Calculated properties

crystal  space group  method  valence split off energy [eV]  valence spin splitting [meV]  valence spin splitting coefficient α [eV Å]  conduction spin splitting [meV]
Ag3NaBr4  I-42m, tetragonal  r2SCAN with spin–orbit coupling  0.12  5  0.12  0.00